formula	space group	system	method	result
Ba₂BiKO₅	Immm	-	HSE06	calculated widest gap near the Fermi level 3.075 eV; calculated gap between filled and empty levels 3.075 eV
AlGa₄N₃P₂	C2	Zn_{Ga} (4-fold site), site fraction 1/12	HSE06	calculated widest gap near the Fermi level 1.496 eV; calculated gap between filled and empty levels 0.582 eV; net spin moment of the cell 1 μB; largest spin moment on one atom 0.280 μB
Bi₂FeO₆Ti	R3	-	r²SCAN0	calculated widest gap near the Fermi level 3.216 eV; calculated gap between filled and empty levels 3.216 eV; largest spin moment on one atom 3.587 μB
InGaSeTe	-	sheet	HISS	calculated widest gap near the Fermi level 1.515 eV; calculated gap between filled and empty levels 1.515 eV